[r²SCAN] ZrTiFe2 [P4/mmm]: free-carrier plasma frequency = 5.45 eV, rms electron group velocity at EF = 4.66 ×10⁵ m/s, ρλ = 8.72 ×10⁻¹⁶ Ω m², lowest plasma frequency ωp = 5.39 eV, max. plasma freq. = 5.47 eV, ρ0λ along the best axis = 8.55 ×10⁻¹⁶ Ω m²
[r²SCAN] Ba5PdAg2O [Cmc21]: calculated Eg = 0.00 eV